Computed values

a rearranged form of bare monoclinic ZrO2(001), after adsorbing 11.2 HF per nm², 1.07 nm² cell | r²SCAN+rVV10 (remark: a rebuilt layer, which a real surface needn't reach; from a provisional projection) | average H–O ICOHP of added H bonded to 1 O -9.27 eV | mean ICOBI per H–O bond, added H with 1 O neighbours 0.76